Calculated properties

Crystal  Case  Method  Remark  Core-level Si 2p3/2 binding energy (from the vacuum level of the adsorbate-free surface, calibrated to one measured line) [eV]  Core-level Si 2p3/2 binding-energy shift (relative to the substrate's own line) [eV]
hydrogen-terminated silicon (111) with one hydrogen atom on each outermost silicon atom  surface Si atom (bonded to 3 Si, and to Mo of the adsorbate; level with the adsorbate-free surface's top heavy atom) beside the adsorbed product of the step Si-H* + MoO2Cl2 → Si-MoO2Cl* + HCl, surface coverage 0.87 nm⁻²  PBEsol ΔSCF on r2SCAN+rVV10 geometries  its lab check passed, but had no case like this; the product may have lower forms  104.14  0.01